DFT results

Compound & Symmetry & System & Functional & Result \\
\hline
Au2Zn3Cu3 & Pmmm & 1 + 1 superlattice & BEEF-vdW & density of states within about 0.4 eV of the Fermi level 0.297 states/eV per atom \\
CrCoGe & P63/mmc & - & PBEsol & net magnetic moment 0.72 μB/atom \\
AgCuCoSn & Pmmm & - & PBEsol & formation energy 0.12 eV/atom \\
TaMoIrRh & Pmmm & - & HSE06 & formation energy -0.51 eV/atom \\